DFT (PBEsol) gives HfNb$_{3}$Se$_{6}$ in R$\bar{3}$ a hole conductivity effective mass (directional harmonic mean) of 1.280 m_0, a G$_{Hill}$ of 38.99 GPa, a Hill-averaged Young's modulus of 94.92 GPa, a C$_{11}$ of 93.24 GPa and a C$_{12}$ of 24.84 GPa.